According to DFT (r2SCAN), substitutional H on the O site in scheelite-type CaMoO$_4$ (1-in-16 replacement) (remark: doubtful: two programs disagree under PBEsol) has a max. atomic spin moment m$_s$ of 0.459 Bohr magnetons.
At the DFT-PBEsol level, HfCrRuAl [F-43m] (remark: doubtful: the moment doesn't fit the electron count, so bands are partly filled on this k-mesh) shows a max. atomic spin moment m$_s$ of 2.560 Bohr magnetons.
At the r2SCAN+rVV10 level, orthorhombic Ga2 Mn1 O8 W1 [Cmmm] shows a max. atomic spin moment m$_s$ of 2.591 Bohr magnetons.
At the hybrid DFT (HSE06) level, substitutional W on the Te site in paratellurite (TeO$_2$) (1-in-8 replacement) (remark: doubtful: differences from other cells or methods may come from unequal k-meshes, smearings or other settings) shows a max. atomic spin moment m$_s$ of 1.053 Bohr magnetons.
According to r2SCAN+D3(BJ), the (010) surface of La2ZnIrO6 [P21/c] (11.5 Å film) has a max. atomic spin moment m$_s$ of 0.508 Bohr magnetons.
According to AM05, KAgReBr$_3$Cl$_3$ [No. 1] has a max. atomic spin moment m$_s$ of 2.268 Bohr magnetons.
According to hybrid DFT (HSE06), VIrCoAl [No. 216] has a max. atomic spin moment m$_s$ of 1.757 Bohr magnetons.
At the hybrid DFT (HSE06) level, NpOSe [No. 129] shows a max. atomic spin moment m$_s$ of 3.098 Bohr magnetons.
According to DFT-PBEsol, the (101) face of BaTb$_2$PdO$_5$ [No. 127] (t$_{film}$ = 4.3 Å) has a max. atomic spin moment m$_s$ of 6.009 Bohr magnetons.
According to r2SCAN+rVV10, the (10-10) surface of PdNiF6 [R-3] (5.7 Å film) has a max. atomic spin moment m$_s$ of 1.794 Bohr magnetons.
According to DFT (r2SCAN), substitutional Cr on the Mg site (site 1 of 2) in Mg$_3$V$_2$O$_8$ [No. 64] (1-in-6 replacement) (remark: doubtful: differences from other cells or methods may come from unequal k-meshes, smearings or other settings) has a max. atomic spin moment m$_s$ of 2.784 Bohr magnetons.
According to vdW-DF-cx+U+SOC, ZnReF$_6$ [No. 148] has a max. atomic spin moment m$_s$ of 2.382 Bohr magnetons and a largest single-atom μ$_{orb}$ (magnitude) of 0.152 Bohr magnetons.